MoSeTe, sheet, in-plane uniaxial ε = +1.5%, ⊥ shortest lattice translation by revPBE (remark: doubtful) => IP 5.43 eV
Pb3ZrTi2O9 (No. 6), (010) plane strained biaxially by +3%, remaining dimensions unchanged by PBEsol => calculated direct gap E_g,dir 2.269 eV
HfTi3CN3 (No. 38) by PBEsol => theoretical density 7.792 g/cm³, mean distance to the closest neighbouring atom 2.132 Å, a 3.047 Å, b-axis lattice constant 6.092 Å, c-axis length 8.636 Å, mean distance d_avg of the 6 nearest atoms from the Ti site 2.145 Å
NbNiAl2 (No. 119), +1.5% (001) biaxial strain by PBE => V/N 15.0 A^3/atom
Li3FeN2 (No. 72), P = 4 GPa by RPBE => calculated band gap 0.00 eV
Fe7Co4Ni3 (P4mm) by PBEsol => a 2.862 Å, c-axis length 18.75 Å, theoretical density 8.681 g/cm³, mean distance to the closest neighbouring atom 2.422 Å, d_min(Ni–first shell) 2.408 Å, maximum first-shell bond length around nickel 2.862 Å
Ag3PSe3 (No. 161) by PET-OMat-S+D3(BJ) (machine-learned potential) (remark: doubtful: it relaxed to a cell whose proportions differ from the given one's by over 8%) => enthalpy of formation -0.02 eV per atom
AuGaSe2 (No. 156), lattice parameters set to AuScSe2 values by PBE+D3(BJ) (remark: doubtful) => avg. Fermi velocity v_F 3.603 10⁵ m/s